Computed values

Ga4SnAs2Se (space group I-42m) was studied in TM, where its formation energy from the elements equals -0.22 eV per atom. tetragonal In₂Mg₆N (space group P4/mmm) was studied in r2SCAN meta-GGA (remark: doubtful: the average over energy may be far from the value at the Fermi level itself, and can even change the other way), where its near-Fermi-level density of states (DOS, window half-width ≈ 0.2 eV) equals 0.293 states/eV per atom. tetragonal SnTi₂Zn (space group P4/mmm) was studied in r2SCAN+rVV10, where its calculated VBM–CBM gap equals 0.00 eV. Within M05-2X, monoclinic AsPTe₃ (space group Cm) is found to have a calculated VBM–CBM gap of 2.44 eV. Within PBEsol+SOC, tetragonal Co₈LuYb₃ (space group P-4m2) (remark: 4f moments left out) is found to have a near-Fermi-level density of states (DOS, window half-width ≈ 0.4 eV) of 1.225 states/eV per atom, a largest atomic spin magnetic moment of 1.283 Bohr magnetons, a largest magnitude of the atomic orbital moment μ_L of 0.104 Bohr magnetons and an energy of mixing ΔE_mix (reference states: YbCo₂ and LuCo₂, both in space group Fd-3m) of -10.39 meV per atom. Within WC, C15 HfNi2 (space group Fd-3m) is found to have a near-Fermi-level density of states (DOS, window half-width ≈ 0.2 eV) of 0.648 states/eV per atom. LuNbAl4 (space group F-43m) was studied in optB88-vdW, where its cell volume per atom equals 17.4 Å³ per atom. Within DFT (PBEsol), monoclinic O₈PbSiSn₂ (space group C2/m) is found to have a lowest optical-branch frequency at the BZ center (negative for an imaginary mode) of 87.39 cm-1. Within DFT-LDA, trigonal HfSe₂Te₂Ti (space group P3m1) (-2% biaxial strain in the (0001) plane) is found to have a near-Fermi-level density of states (DOS, window half-width ≈ 0.2 eV) of 0.384 states/eV per atom, a strain energy E_s of 6.969 meV per atom and a mean in-plane stress σ_∥ (positive = tensile) of -2.232 GPa. Within r2SCAN meta-GGA, monoclinic Co₆In₂Sc₃Zn (space group C2/m) is found to have an average distance from the Zn site to its 14 nearest neighbors of 2.788 angstrom. orthorhombic Cd₂MgSTe₂ (space group Imm2) was studied in LAK (remark: doubtful: it includes the strain energy of another functional's geometry), where its formation energy from the elements equals -0.86 eV per atom. tetragonal Fe₄Hf₅Ni₂Ti (space group I4/mmm) was studied in r2SCAN meta-GGA, where its near-Fermi-level density of states (DOS, window half-width ≈ 0.4 eV) equals 0.661 states/eV per atom, its highest Γ-point phonon frequency of the simulation cell equals 271.4 cm-1 and its energy of mixing ΔE_mix (reference states: Hf₃Fe₂Ni and Ti₃Fe₂Ni, both in space group P4/mmm) equals 11.79 meV per atom. tetragonal Bi₂Ca₂SSr₂ (space group I4/mmm) was studied in DFT (PBEsol), where its formation energy from the elements equals -1.31 eV per atom. Within MACE-MPA-0 (machine-learned potential), monoclinic Ga₅P₄Sb (space group Cm) is found to have a cell volume per atom of 22.4 Å³ per atom. orthorhombic Al₂NP (space group Pmc2₁) (-2% biaxial strain in the (010) plane) was studied in DFT-LDA, where its calculated VBM–CBM gap equals 0.38 eV. Within DFT (PBEsol), orthorhombic AsBi₃Nb₂Ta₂ (space group Pmm2) (remark: without LO-TO splitting) is found to have a maximum zone-center phonon frequency (no LO-TO splitting) of 230 cm-1.